RPBE predicts that a Ga dangling bond (backed by three N) near the interface of SiO2 on the polar faces of Al0.25Ga0.75N (0.6 Å into the Al0.25Ga0.75N from interface 1, the metal face, (0001), of Al0.25Ga0.75N against SiO2, total charge 0, reaction: among the atoms of Ga-H + HF, a step that breaks Ga-H and O-H and forms Al-F, Ga-O, Ga-O and H-H) (remark: one path at one site in one model; a more direct path may be much lower; may include a change elsewhere in the stack; more than one step, with one saddle converged; not checked against measurements) has a transition state (TS) energy with the non-interacting neutral passivated defect and HF gas molecule as the reference of 0.42 eV.